First-principles data

LDA run on CdCs2K2P2 in R-3m, neutral cesium on the potassium site (CsK), 49-atom cell, chemical potentials of the pure elements (remark: doubtful: it includes the strain energy of another functional's geometry) finished: formation energy = -0.23 eV
PET-OMat-S+D3(BJ) (machine-learned potential) run on As7Ga4In3 in R3, neutral indium vacancy (VIn), 28-atom cell, chemical potentials of the pure elements finished: formation energy = 2.94 eV
TM run on CdHg5Te6 in P3m1, neutral Hg vacancy (site 1 of 5), 36-atom cell, from the pure elements (remark: doubtful: it includes the strain energy of another functional's geometry) finished: formation energy = 1.41 eV
GGA-PBEsol run on LiHSe (lithium hydrogen selenide) in Cc, neutral interstitial selenium (Se_i), 72-atom cell, chemical potentials of the pure elements finished: formation energy = 0.69 eV